Computed values

Task: estimate the HSE06 result for Mo on Y's site in cubic Y2O3 in Ia-3 (on the 8a site with 6 O neighbours at a mean 2.28 Å).
Answer: zero phonon line (electron capture at charge +2) 3.06 eV, relaxation energy (electron capture at charge +2) 1.12 eV, mean phonon energy (electron capture at charge +2) 77 meV, lower bound on the Huang Rhys factor (electron capture at charge +2) 14.6, classical barrier to nonradiative capture (electron capture at charge +2) 0.83 eV and emission peak if radiative (electron capture at charge +2) 1.93 eV

Q: What does DD-RSH-CAM give for a molybdenum interstitial defect in cubic InP in F-43m (remark: a lower state may be missing; this method missed its lab check on levels)?
A: The zero phonon line (electron capture at charge +2) is 0.95 eV, the relaxation energy (electron capture at charge +2) is 0.22 eV, the mean phonon energy (electron capture at charge +2) is 32 meV, the lower bound on the Huang Rhys factor (electron capture at charge +2) is 7.0, the classical barrier to nonradiative capture (electron capture at charge +2) is 0.59 eV and the emission peak if radiative (electron capture at charge +2) is 0.73 eV.

Q: What does r2SCAN with HSE06 band edges give for a cobalt interstitial defect in Al₃N₄Y in Cm (alloy with an ordered atomic arrangement) (remark: a lower state may be missing; a charge may not be stable)?
A: The zero phonon line (electron capture at charge +2) is 2.34 eV, the relaxation energy (electron capture at charge +2) is 1.26 eV and the emission width at 300 K (electron capture at charge +2) is 0.68 eV.

Task: estimate the DD-RSH-CAM result for a nitrogen interstitial defect in ordered In₀.₇₅Al₀.₂₅As in P-43m (alloy with an ordered atomic arrangement) (remark: a lower state may be missing; this method missed its lab check on levels).
Answer: zero phonon line (electron capture at charge +1) 0.80 eV and relaxation energy (electron capture at charge +1) 1.14 eV

Task: estimate the HSE06 result for a chromium-on-zinc substitution in sphalerite TeZn (remark: this method missed its lab check on levels).
Answer: zero phonon line (hole capture at charge -1) 1.27 eV, relaxation energy (hole capture at charge -1) 0.13 eV, emission peak if radiative (hole capture at charge -1) 1.14 eV and emission width at 300 K (hole capture at charge -1) 0.19 eV

Task: estimate the HSE06 result for an iron interstitial defect in bixbyite In₂O₃ (remark: a lower state may be missing; this method missed its lab check on levels).
Answer: zero phonon line (hole capture at charge +2) 1.33 eV, relaxation energy (hole capture at charge +2) 1.15 eV, mean phonon energy (hole capture at charge +2) 51 meV, lower bound on the Huang Rhys factor (hole capture at charge +2) 22.6 and classical barrier to nonradiative capture (hole capture at charge +2) 0.01 eV

Task: estimate the DD-RSH-CAM result for a molybdenum interstitial defect in ferroelectric orthorhombic HfO₂ (remark: a lower state may be missing; this method missed its lab check on levels).
Answer: zero phonon line (hole capture at charge +1) 4.05 eV, relaxation energy (hole capture at charge +1) 0.92 eV, mean phonon energy (hole capture at charge +1) 59 meV, classical barrier to nonradiative capture (hole capture at charge +1) 2.65 eV, emission peak if radiative (hole capture at charge +1) 3.13 eV and emission width at 300 K (hole capture at charge +1) 0.61 eV

Task: estimate the DD-RSH-CAM result for an arsenic interstitial defect in ceria (CeO₂) (remark: a lower state may be missing; this method missed its lab check on levels).
Answer: zero phonon line (hole capture at charge +2) 3.32 eV, relaxation energy (hole capture at charge +2) 1.01 eV, mean phonon energy (hole capture at charge +2) 69 meV, lower bound on the Huang Rhys factor (hole capture at charge +2) 14.6, classical barrier to nonradiative capture (hole capture at charge +2) 1.32 eV and emission peak if radiative (hole capture at charge +2) 2.31 eV

Q: What does HSE06 give for a rhenium-on-gallium substitution in wurtzite GaN?
A: The zero phonon line (hole capture at charge +1) is 2.03 eV, the relaxation energy (hole capture at charge +1) is 0.54 eV, the mean phonon energy (hole capture at charge +1) is 75 meV, the lower bound on the Huang Rhys factor (hole capture at charge +1) is 7.1, the classical barrier to nonradiative capture (hole capture at charge +1) is 1.04 eV and the emission peak if radiative (hole capture at charge +1) is 1.49 eV.

Task: estimate the HSE06 result for Er on Si's site in zinc-blende GeSi in F-43m (remark: not converged with the cell's size; a charge may not be stable; not checked against measurements).
Answer: zero phonon line (electron capture at charge 0) 0.71 eV, relaxation energy (electron capture at charge 0) 0.33 eV, mean phonon energy (electron capture at charge 0) 17 meV, lower bound on the Huang Rhys factor (electron capture at charge 0) 18.9, classical barrier to nonradiative capture (electron capture at charge 0) 0.11 eV and emission peak if radiative (electron capture at charge 0) 0.38 eV

Q: What does r2SCAN+rVV10 with HSE06 band edges give for a phosphorus interstitial defect in h-BN (remark: a lower state may be missing)?
A: The zero phonon line (hole capture at charge -1) is 2.90 eV, the relaxation energy (hole capture at charge -1) is 0.69 eV, the mean phonon energy (hole capture at charge -1) is 96 meV, the lower bound on the Huang Rhys factor (hole capture at charge -1) is 7.2, the classical barrier to nonradiative capture (hole capture at charge -1) is 1.77 eV and the emission width at 300 K (hole capture at charge -1) is 0.62 eV.

Task: estimate the DD-RSH-CAM result for an iridium-on-tungsten substitution in 2H-S₂W in P6₃/mmc.
Answer: zero phonon line (electron capture at charge 0) 0.86 eV, relaxation energy (electron capture at charge 0) 0.15 eV, mean phonon energy (electron capture at charge 0) 19 meV, lower bound on the Huang Rhys factor (electron capture at charge 0) 7.6, classical barrier to nonradiative capture (electron capture at charge 0) 0.89 eV and emission peak if radiative (electron capture at charge 0) 0.72 eV

Task: estimate the r2SCAN with HSE06 band edges result for an arsenic-on-gallium substitution in ordered Ga₀.₁₂₅Al₀.₈₇₅N in Cm (alloy with an ordered atomic arrangement).
Answer: zero phonon line (hole capture at charge 0) 3.09 eV, relaxation energy (hole capture at charge 0) 1.31 eV, mean phonon energy (hole capture at charge 0) 58 meV, lower bound on the Huang Rhys factor (hole capture at charge 0) 22.5, classical barrier to nonradiative capture (hole capture at charge 0) 0.61 eV and emission width at 300 K (hole capture at charge 0) 0.72 eV

Task: estimate the HSE06 result for a niobium-on-silicon substitution in zircon-type O₄SiZr (remark: this method missed its lab check on levels).
Answer: zero phonon line (hole capture at charge 0) 4.76 eV, relaxation energy (hole capture at charge 0) 1.13 eV, mean phonon energy (hole capture at charge 0) 85 meV, lower bound on the Huang Rhys factor (hole capture at charge 0) 13.3, classical barrier to nonradiative capture (hole capture at charge 0) 2.90 eV and emission peak if radiative (hole capture at charge 0) 3.62 eV

Q: What does r2SCAN+rVV10 with HSE06 band edges give for a hydrogen-on-selenium substitution in rhombohedral InSe (substitutional site 3a, coordination number 3 with In ligands, mean bond length at the site 2.65 Å) (remark: this method missed its lab check on levels)?
A: The zero phonon line (hole capture at charge -1) is 0.67 eV, the relaxation energy (hole capture at charge -1) is 0.32 eV, the mean phonon energy (hole capture at charge -1) is 29 meV, the classical barrier to nonradiative capture (hole capture at charge -1) is 0.09 eV and the emission width at 300 K (hole capture at charge -1) is 0.32 eV.

Q: What does HSE06 give for interstitial Ni in wurtzite AlN in P63mc (remark: a lower state may be missing; this method missed its lab check on levels)?
A: The zero phonon line (hole capture at charge 0) is 3.04 eV, the relaxation energy (hole capture at charge 0) is 0.96 eV, the mean phonon energy (hole capture at charge 0) is 77 meV, the lower bound on the Huang Rhys factor (hole capture at charge 0) is 12.5, the classical barrier to nonradiative capture (hole capture at charge 0) is 1.13 eV and the emission peak if radiative (hole capture at charge 0) is 2.08 eV.

Task: estimate the r2SCAN with HSE06 band edges result for a tungsten-on-yttrium substitution in yttrium aluminum garnet (Al₅O₁₂Y₃).
Answer: zero phonon line (electron capture at charge +2) 3.30 eV, relaxation energy (electron capture at charge +2) 1.20 eV, mean phonon energy (electron capture at charge +2) 69 meV, lower bound on the Huang Rhys factor (electron capture at charge +2) 17.5, classical barrier to nonradiative capture (electron capture at charge +2) 0.92 eV and emission width at 300 K (electron capture at charge +2) 0.72 eV

Q: What does HSE06 give for an iron interstitial defect in tetragonal rutile O₂Sn (remark: a lower state may be missing; this method missed its lab check on levels)?
A: The zero phonon line (electron capture at charge +3) is 1.44 eV, the relaxation energy (electron capture at charge +3) is 1.04 eV, the mean phonon energy (electron capture at charge +3) is 63 meV, the lower bound on the Huang Rhys factor (electron capture at charge +3) is 16.5 and the classical barrier to nonradiative capture (electron capture at charge +3) is 0.04 eV.

Task: estimate the HSE06 result for a sulfur-on-oxygen substitution in alpha-Ga₂O₃ (remark: an unsure finite-size correction).
Answer: zero phonon line (electron capture at charge +6) 3.24 eV, relaxation energy (electron capture at charge +6) 2.75 eV, mean phonon energy (electron capture at charge +6) 13 meV, lower bound on the Huang Rhys factor (electron capture at charge +6) 203.7 and classical barrier to nonradiative capture (electron capture at charge +6) 0.02 eV

Q: What does DD-RSH-CAM give for Sb on Ta's site in ferroelectric LiTaO3 in R3c?
A: The zero phonon line (electron capture at charge +1) is 4.99 eV, the relaxation energy (electron capture at charge +1) is 1.66 eV, the mean phonon energy (electron capture at charge +1) is 57 meV, the lower bound on the Huang Rhys factor (electron capture at charge +1) is 29.2, the classical barrier to nonradiative capture (electron capture at charge +1) is 1.68 eV and the emission peak if radiative (electron capture at charge +1) is 3.34 eV.

Task: estimate the r2SCAN+rVV10 with HSE06 band edges result for a phosphorus interstitial defect in zinc-blende AlSb (remark: a lower state may be missing; a charge may not be stable).
Answer: zero phonon line (electron capture at charge 0) 1.02 eV, relaxation energy (electron capture at charge 0) 0.19 eV, mean phonon energy (electron capture at charge 0) 31 meV, lower bound on the Huang Rhys factor (electron capture at charge 0) 6.1, classical barrier to nonradiative capture (electron capture at charge 0) 0.91 eV and emission width at 300 K (electron capture at charge 0) 0.25 eV

Q: What does r2SCAN with HSE06 band edges give for a nickel interstitial defect in sapphire (Al₂O₃) (remark: a lower state may be missing)?
A: The zero phonon line (hole capture at charge +1) is 4.65 eV, the relaxation energy (hole capture at charge +1) is 1.45 eV, the mean phonon energy (hole capture at charge +1) is 80 meV, the lower bound on the Huang Rhys factor (hole capture at charge +1) is 18.0, the classical barrier to nonradiative capture (hole capture at charge +1) is 1.77 eV and the emission width at 300 K (hole capture at charge +1) is 0.84 eV.

Task: estimate the r2SCAN with HSE06 band edges result for interstitial Zn in rutile MgF2 in P42/mnm (remark: a lower state may be missing).
Answer: zero phonon line (hole capture at charge 0) 6.35 eV, relaxation energy (hole capture at charge 0) 2.20 eV, mean phonon energy (hole capture at charge 0) 49 meV, classical barrier to nonradiative capture (hole capture at charge 0) 1.95 eV and emission width at 300 K (hole capture at charge 0) 0.90 eV

Task: estimate the r2SCAN with HSE06 band edges result for a boron-on-oxygen substitution in rhombohedral FOY in R-3m.
Answer: zero phonon line (hole capture at charge +1) 4.08 eV, relaxation energy (hole capture at charge +1) 1.33 eV, mean phonon energy (hole capture at charge +1) 80 meV, classical barrier to nonradiative capture (hole capture at charge +1) 1.41 eV and emission width at 300 K (hole capture at charge +1) 0.80 eV

Q: What does HSE06 give for interstitial Zn in Al7BN8 in Cm (an ordered alloy) (remark: a lower state may be missing; the guest may have taken a host atom's site; this method missed its lab check on levels)?
A: The zero phonon line (hole capture at charge +1) is 2.83 eV, the relaxation energy (hole capture at charge +1) is 1.36 eV, the mean phonon energy (hole capture at charge +1) is 87 meV, the lower bound on the Huang Rhys factor (hole capture at charge +1) is 15.6, the classical barrier to nonradiative capture (hole capture at charge +1) is 0.39 eV and the emission peak if radiative (hole capture at charge +1) is 1.46 eV.

Task: estimate the HSE06 result for a hafnium-on-molybdenum substitution in 2H-MoTe₂.
Answer: zero phonon line (hole capture at charge -2) 0.68 eV, relaxation energy (hole capture at charge -2) 0.07 eV, emission peak if radiative (hole capture at charge -2) 0.62 eV and emission width at 300 K (hole capture at charge -2) 0.14 eV

Q: What does HSE06 give for a cobalt interstitial defect in anosovite-type N₅Ta₃ (remark: a lower state may be missing; this method missed its lab check on levels)?
A: The zero phonon line (hole capture at charge +1) is 1.67 eV and the relaxation energy (hole capture at charge +1) is 1.08 eV.

Q: What does r2SCAN with HSE06 band edges give for an oxygen-on-phosphorus substitution in cubic BP (remark: this method missed its lab check on levels)?
A: The zero phonon line (electron capture at charge +1) is 1.21 eV, the relaxation energy (electron capture at charge +1) is 0.12 eV, the mean phonon energy (electron capture at charge +1) is 67 meV, the lower bound on the Huang Rhys factor (electron capture at charge +1) is 1.8, the classical barrier to nonradiative capture (electron capture at charge +1) is 2.52 eV and the emission width at 300 K (electron capture at charge +1) is 0.23 eV.

Q: What does HSE06 give for B on Al's site in α-AlF3 in R-3c?
A: The zero phonon line (electron capture at charge +1) is 8.77 eV, the relaxation energy (electron capture at charge +1) is 2.50 eV, the mean phonon energy (electron capture at charge +1) is 66 meV, the lower bound on the Huang Rhys factor (electron capture at charge +1) is 37.7, the classical barrier to nonradiative capture (electron capture at charge +1) is 3.93 eV and the emission peak if radiative (electron capture at charge +1) is 6.27 eV.

Q: What does r2SCAN with HSE06 band edges give for a cobalt interstitial defect in anatase O₂Ti (remark: a lower state may be missing)?
A: The zero phonon line (hole capture at charge +2) is 2.11 eV, the relaxation energy (hole capture at charge +2) is 1.14 eV, the mean phonon energy (hole capture at charge +2) is 60 meV, the lower bound on the Huang Rhys factor (hole capture at charge +2) is 19.0, the classical barrier to nonradiative capture (hole capture at charge +2) is 0.21 eV and the emission width at 300 K (hole capture at charge +2) is 0.68 eV.

Q: What does r2SCAN with HSE06 band edges + a polaron self-interaction correction give for a sodium-on-magnesium substitution in B1 MgO (remark: this method missed its lab check on levels)?
A: The zero phonon line (electron capture at charge 0) is 5.37 eV, the relaxation energy (electron capture at charge 0) is 1.11 eV, the mean phonon energy (electron capture at charge 0) is 68 meV, the lower bound on the Huang Rhys factor (electron capture at charge 0) is 16.3, the classical barrier to nonradiative capture (electron capture at charge 0) is 4.08 eV and the emission width at 300 K (electron capture at charge 0) is 0.70 eV.

Q: What does r2SCAN with HSE06 band edges + a polaron self-interaction correction give for a hafnium-on-gallium substitution in zinc-blende GaP (remark: a charge may not be stable; this method missed its lab check on levels)?
A: The zero phonon line (hole capture at charge 0) is 1.49 eV, the relaxation energy (hole capture at charge 0) is 0.11 eV and the emission width at 300 K (hole capture at charge 0) is 0.18 eV.